DFT results

Within rVV10, C6HBr2N3O6 (C2, No. 5) (P = 3 GPa) is found to have a lowest Γ-point phonon frequency excluding acoustic modes (imaginary reported as negative) of 51.19 cm-1.

TiZnIn (P6_3/mmc, No. 194) was studied in PBEsol, where its lowest Γ-point phonon frequency excluding acoustic modes (imaginary reported as negative) equals 53.07 cm-1.

Sn4STe3 (R3m, No. 160) was studied in MACE-MPA-0 (machine-learned potential), where its lowest Γ-point phonon frequency excluding acoustic modes (imaginary reported as negative) equals 36.04 cm-1.

MgY2Ag (Amm2, No. 38) was studied in PET-OMat-S (machine-learned potential), where its lowest Γ-point phonon frequency excluding acoustic modes (imaginary reported as negative) equals 72.57 cm-1.

Within r²SCAN+D3(BJ), C6H3F3 (C2/c, No. 15) (P = 6 GPa) is found to have a lowest Γ-point phonon frequency excluding acoustic modes (imaginary reported as negative) of 55.55 cm-1.

NbW2MoSe8 (P3m1, No. 156) was studied in rVV10, where its lowest Γ-point phonon frequency excluding acoustic modes (imaginary reported as negative) equals 14.80 cm-1.

Within PET-OMat-S (machine-learned potential), AuPb (P6_3/mmc, No. 194) is found to have a lowest Γ-point phonon frequency excluding acoustic modes (imaginary reported as negative) of 32.40 cm-1.

TaRhAl5 (P4/mmm, No. 123) was studied in SOGGA, where its lowest Γ-point phonon frequency excluding acoustic modes (imaginary reported as negative) equals 127.2 cm-1.

Ag3Ge (P6_3/mmc, No. 194) was studied in PET-OMat-S (machine-learned potential), where its lowest Γ-point phonon frequency excluding acoustic modes (imaginary reported as negative) equals -38.98 cm-1.

Within PBEsol, SrTlO6Cl (P312, No. 149) is found to have a lowest Γ-point phonon frequency excluding acoustic modes (imaginary reported as negative) of -39.76 cm-1.

Al3PAs2 (I-4m2) was studied in GFN1-xTB (tight binding), where its lowest Γ-point phonon frequency excluding acoustic modes (imaginary reported as negative) equals 62.66 cm-1.

FeAu9Cu2 (P4/mmm) was studied in PET-OMat-S (machine-learned potential), where its lowest Γ-point phonon frequency excluding acoustic modes (imaginary reported as negative) equals 37.56 cm-1.